crystal  space group  case  method  remark  result
monoclinic Ga2O3  -  V_O-C_O associate, 3-fold Ga-coordinated O site (mean distance 1.91 Å) and 4-fold Ga-coordinated O site (mean distance 2.01 Å), total magnetic moment 1 μB for q = +1 and 0 μB for q = 0, metastable configuration for q = +1  HSE06  one charge is never the lowest (negative U)  mass-weighted displacement ΔQ between the charge states (+1/0) 2.76 amu^½ Å; largest displacement of an atom between the charge states (+1/0) 0.18 Å
4H-SiC  P63mc  Ge on Si's site next to a vacancy of Si, on the quasi-cubic site of Si and the quasi-cubic site of Si, net spin 2 μB at charge -2 and 1 μB at charge -3  DD-r²SCAN  the spin is unsure; the pair isn't bound at some charges  mass-weighted displacement ΔQ between the charge states (-2/-3) 0.74 amu^½ Å; largest displacement of an atom between the charge states (-2/-3) 0.07 Å